Calculated properties

r2SCAN+rVV10 run on Si(100)-(2×1), with one H on each dimer atom, reaction Si-H* + HfI4 → Si-I* + HfHI3, 1.18 nm² cell finished: Si–I separation at the saddle point for the bond that forms = 2.67 Å, Hf–H separation at the saddle point for the bond that forms = 1.89 Å, Si–H separation at the saddle point for the bond that breaks = 2.00 Å, Hf–I separation at the saddle point for the bond that breaks = 2.93 Å, minimum possible magnitude of the transition state's imaginary frequency = 50 cm⁻¹, ΔE_ZPE of the transition state with respect to the isolated reactants = -0.03 eV